Calculated properties

free-standing HfO$_2$ slab (parent phase: polar orthorhombic Pca21, orientation: (111), cation layers: 5), polar c axis, 1×2 supercell, 1 OH⁻ adsorbed on the positive surface and as many H⁺ on the negative surface per 90 Å² cell by r2SCAN on r2SCAN+rVV10 geometries (remark: not checked against measurements; sensitive to the arrangement of H) => vacuum level difference between the polar faces (positive minus negative) -0.92 eV
free-standing ZrO$_2$ slab (parent phase: polar orthorhombic Pca21, orientation: (001), cation layers: 6), polar axis [001], 3 H$_2$O added to each side of the 27 Å² surface cell, positive and negative refer to the as-cut polarization by LDA on r2SCAN+rVV10 geometries (remark: not checked against measurements; the film left that phase as it relaxed, and what it became depends on the search; some molecules are loosely bound and turn easily; sensitive to the arrangement of H) => vacuum level difference between the polar faces (positive minus negative) 0.85 eV